HSE06 predicts that tetragonal dihafnium silicide (I4/mcm) ((001) plane strained biaxially by +1.2%) has an electronic DOS in a window of about ±0.2 eV centered on the Fermi energy of 0.332 states/eV per atom, an E_strained − E_unstrained of 5.082 meV/atom and a mean in-plane stress σ∥ (positive = tensile) of 3.605 GPa.

HSE06 predicts that As3BN4 (P-43m) has an electronic DOS in a window of about ±0.2 eV centered on the Fermi energy of 0.457 states/eV per atom.

r2SCAN predicts that cubic ScCo2Pb (Fm-3m) has an electronic DOS in a window of about ±0.2 eV centered on the Fermi energy of 0.748 states/eV per atom, an average electron speed at the Fermi level of 3.070 10⁵ m/s, a spin polarization near EF of -35.54 %, a VRH shear modulus G of 66.81 GPa, a modulus of elasticity (Hill average) of 165.1 GPa and an elastic constant C11 of 173.1 GPa.

PBEsol predicts that tetragonal Sc2ZrAlN (P4/mmm) has an electronic DOS in a window of about ±0.2 eV centered on the Fermi energy of 0.492 states/eV per atom, a VRH shear modulus G of 91.65 GPa, a modulus of elasticity (Hill average) of 222.6 GPa, an elastic constant C11 of 254.7 GPa, an elastic constant C12 of 55.72 GPa and an elastic constant C13 of 65.66 GPa.

revTPSS gives monoclinic Nb4CN (C2/m) an electronic DOS in a window of about ±0.2 eV centered on the Fermi energy of 0.417 states/eV per atom.

HSE06 gives monoclinic Y4SiSeS2 (P2/m) an electronic DOS in a window of about ±0.2 eV centered on the Fermi energy of 0.277 states/eV per atom.

HISS predicts that orthorhombic W2TaSi6 (Fmmm) has an electronic DOS in a window of about ±0.2 eV centered on the Fermi energy of 0.206 states/eV per atom.

WC gives MgPt3Ag2 (P-3m1) an electronic DOS in a window of about ±0.2 eV centered on the Fermi energy of 0.277 states/eV per atom.

r²SCAN+SOC predicts that orthorhombic SrLaSi2 (Pmc21) has an electronic DOS in a window of about ±0.2 eV centered on the Fermi energy of 0.768 states/eV per atom.

PBEsol predicts that tetragonal BaCrNiAs2 (I-4m2) (external pressure of 12 GPa) has an electronic DOS in a window of about ±0.2 eV centered on the Fermi energy of 0.548 states/eV per atom, a spin polarization near EF of 17.32 % and a largest single-site spin moment (m_max) of 1.722 μB.

MS0 gives FeSi (Pm-3m) (+2% biaxial strain in the (111) plane) an electronic DOS in a window of about ±0.2 eV centered on the Fermi energy of 0.081 states/eV per atom, an E_strained − E_unstrained of 8.763 meV/atom and a mean in-plane stress σ∥ (positive = tensile) of 6.975 GPa.

HSE06 gives tetragonal La2AgCu (P4/mmm) an electronic DOS in a window of about ±0.2 eV centered on the Fermi energy of 0.643 states/eV per atom, an average electron speed at the Fermi level of 5.775 10⁵ m/s, a VRH shear modulus G of 21.41 GPa, a modulus of elasticity (Hill average) of 56.27 GPa, an elastic constant C11 of 81.63 GPa and an elastic constant C12 of 34.13 GPa.

r2SCAN gives trigonal MgCdMo2N4 (P-3m1) an electronic DOS in a window of about ±0.2 eV centered on the Fermi energy of 0.051 states/eV per atom.

LDA predicts that Nb3Ni (Pm-3n) has an electronic DOS in a window of about ±0.2 eV centered on the Fermi energy of 1.118 states/eV per atom.

r2SCAN gives 1T-palladium ditelluride (uniaxial [0001] strain of -0.75%) an electronic DOS in a window of about ±0.2 eV centered on the Fermi energy of 0.462 states/eV per atom, an average electron speed at the Fermi level of 6.539 10⁵ m/s, an E_strained − E_unstrained of 0.226 meV/atom and a uniaxial stress (+ tensile, − compressive) of -0.318 GPa.

HSE06+D3(BJ) predicts that rhombohedral SnSTe (R-3m) has an electronic DOS in a window of about ±0.2 eV centered on the Fermi energy of 0.184 states/eV per atom.

optB88-vdW+SOC gives orthorhombic ReCoB2 (Amm2) an electronic DOS in a window of about ±0.2 eV centered on the Fermi energy of 0.547 states/eV per atom.

HSEsol predicts that TiAl3-type NbGa3 (uniaxial [001] strain of -0.8%) has an electronic DOS in a window of about ±0.2 eV centered on the Fermi energy of 0.095 states/eV per atom, an E_strained − E_unstrained of 0.884 meV/atom and a uniaxial stress (+ tensile, − compressive) of -2.334 GPa.

BEEF-vdW predicts that Ge2SSe2Te (P3m1) (remark: doubtful: it relaxed to a cell whose proportions differ from the given one's by over 8%) has an electronic DOS in a window of about ±0.2 eV centered on the Fermi energy of 0.516 states/eV per atom.

optB88-vdW predicts that Cu3Si (Pm-3m) has an electronic DOS in a window of about ±0.2 eV centered on the Fermi energy of 0.309 states/eV per atom and an average electron speed at the Fermi level of 9.603 10⁵ m/s.

LDA gives rhombohedral Zr6AlO (R-3) an electronic DOS in a window of about ±0.2 eV centered on the Fermi energy of 0.909 states/eV per atom.

rev-vdW-DF2 gives orthorhombic Ta2NbWAg2 (Cmmm) an electronic DOS in a window of about ±0.2 eV centered on the Fermi energy of 0.576 states/eV per atom.

TM gives YRhAu2 (P4/mmm) an electronic DOS in a window of about ±0.2 eV centered on the Fermi energy of 0.144 states/eV per atom.

PBEsol+SOC gives NiAu2Sn2 (P-6m2) an electronic DOS in a window of about ±0.2 eV centered on the Fermi energy of 0.382 states/eV per atom.

mBEEF gives cubic CaLaPdGa (F-43m) an electronic DOS in a window of about ±0.2 eV centered on the Fermi energy of 0.720 states/eV per atom and an average electron speed at the Fermi level of 4.417 10⁵ m/s.

LDA gives rhombohedral Hf2Mn3Ga (R-3m) ((0001) plane strained biaxially by +0.5%) an electronic DOS in a window of about ±0.2 eV centered on the Fermi energy of 1.025 states/eV per atom, an E_strained − E_unstrained of 0.730 meV/atom and a mean in-plane stress σ∥ (positive = tensile) of 1.911 GPa.

HSE06 predicts that tetragonal SrCo2GeP (I4mm) has an electronic DOS in a window of about ±0.2 eV centered on the Fermi energy of 0.277 states/eV per atom.

PBEsol+SOC gives Ba3CoN2O (P4/mmm) an electronic DOS in a window of about ±0.2 eV centered on the Fermi energy of 0.574 states/eV per atom, a largest single-site spin moment (m_max) of 1.321 μB and a largest orbital moment magnitude on any atom of 0.116 μB.

PBEsol predicts that NiBi2 (C2/m) (+0.8% uniaxial strain along [001]) has an electronic DOS in a window of about ±0.2 eV centered on the Fermi energy of 0.456 states/eV per atom, an E_strained − E_unstrained of 0.328 meV/atom and a uniaxial stress (+ tensile, − compressive) of 0.533 GPa.

r²SCAN-L gives ZrSn2Se4Te2 (P3m1) (-0.75% biaxial strain in the (0001) plane) an electronic DOS in a window of about ±0.2 eV centered on the Fermi energy of 0.160 states/eV per atom.

PBEsol predicts that trigonal Co2AlSi2 (P-3m1) ((0001) in-plane biaxial strain of +3%, no out-of-plane cell relaxation) has an electronic DOS in a window of about ±0.2 eV centered on the Fermi energy of 0.341 states/eV per atom, an E_strained − E_unstrained of 26.93 meV/atom and a mean in-plane stress σ∥ (positive = tensile) of 11.00 GPa.

vdW-DF-C09 gives orthorhombic AuAl (Pnma) (remark: doubtful: it relaxed to a cell whose proportions differ from the given one's by over 8%) an electronic DOS in a window of about ±0.2 eV centered on the Fermi energy of 0.244 states/eV per atom.